Computed values

According to PBEsol, the V_Mg× defect (8-fold site) in Mg₆IrBi₂ (P31m, no. 157) (simulation box of 27 atoms) has a largest host-atom relaxation distance of 0.650 Å. According to r2SCAN, a neutral H interstitial in Na2SrPbCl6 (R3) (40-atom cell) has a largest host-atom relaxation distance of 0.933 Å. According to r2SCAN+D3(BJ), the neutral $\mathrm{C_{i}}$ defect in tetragonal TiTe (P4/nmm) (32-atom supercell) has a largest host-atom relaxation distance of 0.729 Å. At the r2SCAN level, the neutral $\mathrm{N_{i}}$ defect in tetragonal Hf$_{2}$MoGa$_{5}$ (I4/mmm) (32-atom supercell) shows a largest host-atom relaxation distance of 0.154 Å. At the r2SCAN level, the neutral $\mathrm{Vac_{V}}$ defect (14-fold site) in orthorhombic V$_{6}$Al$_{2}$C (Immm) (36-atom supercell) shows a largest host-atom relaxation distance of 0.177 Å. At the r2SCAN level, a neutral Zr interstitial in HfZrCS (P63mc) (32-atom cell) shows a largest host-atom relaxation distance of 1.861 Å. According to r2SCAN, a neutral H interstitial in IrSn4 (C2/m) (30-atom cell) has a largest host-atom relaxation distance of 0.192 Å. According to r2SCAN, the neutral $\mathrm{N_{i}}$ defect in hexagonal MgAu$_{6}$In (P$\bar{6}$m2) (24-atom supercell) has a largest host-atom relaxation distance of 0.276 Å. At the r2SCAN+D3(BJ) level, a neutral Ta interstitial in HfTaS2Te2 (P3m1) (24-atom cell) shows a largest host-atom relaxation distance of 0.414 Å. At the r2SCAN+rVV10 level, the neutral $\mathrm{V_{Se}}$ defect (site 4 of 6) in monoclinic PdZrMoSe$_{6}$ (Cm) (27-atom supercell) shows a largest host-atom relaxation distance of 0.374 Å. At the r2SCAN level, the neutral $\mathrm{Zn_{i}}$ defect in tetragonal Cu$_{2}$ZnSnS$_{4}$ (P$\bar{4}$2c) (32-atom supercell) shows a largest host-atom relaxation distance of 3.234 Å. According to r2SCAN, a neutral H interstitial in In6ReO12 (R-3) (38-atom cell) has a largest host-atom relaxation distance of 0.325 Å. According to r2SCAN, the neutral $\mathrm{O_{i}}$ defect in cubic Ba$_{2}$RuH$_{6}$ (Fm$\bar{3}$m) (36-atom supercell) has a largest host-atom relaxation distance of 1.312 Å. According to r2SCAN, a neutral H interstitial in Ta2N (P-31m) (27-atom cell) has a largest host-atom relaxation distance of 0.023 Å. According to r2SCAN, a neutral Xe interstitial in Zr2S3 (P-31c) (40-atom cell) has a largest host-atom relaxation distance of 0.430 Å. At the r2SCAN level, the neutral $\mathrm{N_{i}}$ defect in hexagonal Ti$_{4}$InSbN$_{2}$ (P$\bar{6}$m2) (32-atom supercell) shows a largest host-atom relaxation distance of 0.482 Å. At the PBEsol level, the neutral $\mathrm{B_{i}}$ defect in orthorhombic Mo$_{4}$MnB$_{2}$Si (Fmmm) (32-atom supercell) (remark: not the ground state) shows a largest host-atom relaxation distance of 0.354 Å. At the HSE06 level, the neutral $\mathrm{Sn_{Si}}$ defect (next to 2 C) in monoclinic GeSi$_{3}$C$_{3}$Sn (C2) (32-atom supercell) shows a largest host-atom relaxation distance of 0.224 Å. At the r2SCAN level, the neutral $\mathrm{O_{i}}$ defect in cubic Nb$_{15}$In (Pm$\bar{3}$m) (32-atom supercell) shows a largest host-atom relaxation distance of 0.429 Å. At the r2SCAN level, the neutral $\mathrm{C_{i}}$ defect in tetragonal HfPt$_{2}$Ag (P4/mmm) (32-atom supercell) shows a largest host-atom relaxation distance of 0.347 Å. At the r2SCAN level, the neutral $\mathrm{B_{i}}$ defect in rhombohedral Sc$_{2}$NO (R$\bar{3}$m) (28-atom supercell) shows a largest host-atom relaxation distance of 1.459 Å. According to r2SCAN, a neutral V interstitial in VSiC2 (P3m1) (48-atom cell) has a largest host-atom relaxation distance of 1.309 Å. According to r2SCAN, a neutral Y vacancy in Y2CrAgC (P4/mmm) (30-atom cell) has a largest host-atom relaxation distance of 0.094 Å. At the r2SCAN level, a neutral B interstitial in Ba3Mg4Au4 (Immm) (33-atom cell) shows a largest host-atom relaxation distance of 0.592 Å. According to r2SCAN, the neutral $\mathrm{V_{O}}$ defect in orthorhombic YTaN$_{2}$O (Pmc2$_{1}$) (40-atom supercell) has a largest host-atom relaxation distance of 0.736 Å. According to r2SCAN, a neutral Sc interstitial in YLuSc2O6 (R3) (40-atom cell) has a largest host-atom relaxation distance of 0.512 Å. According to r2SCAN, a neutral Al-on-Au antisite (site 1 of 3) in Ba4Au3Al (Pmm2) (32-atom cell) has a largest host-atom relaxation distance of 0.221 Å. According to r2SCAN, a neutral Sn interstitial in Nb4AgSnC2 (P-6m2) (32-atom cell) has a largest host-atom relaxation distance of 0.928 Å. According to r2SCAN, the neutral $\mathrm{Ga_{i}}$ defect in monoclinic ordered GaP$_{0.8}$Sb$_{0.2}$ (Cm) (30-atom supercell) has a largest host-atom relaxation distance of 0.193 Å. According to HSE06, a neutral Fe interstitial in Na2FeSe2 (Ibam) (30-atom cell) (remark: not the ground state) has a largest host-atom relaxation distance of 0.702 Å. According to r2SCAN, the neutral $\mathrm{In_{i}}$ defect in hexagonal Hf$_{4}$InC$_{2}$As (P$\bar{6}$m2) (32-atom supercell) has a largest host-atom relaxation distance of 0.958 Å. At the HSE06 level, a neutral V interstitial in MgSc2VO6 (P1) (30-atom cell) shows a largest host-atom relaxation distance of 0.440 Å.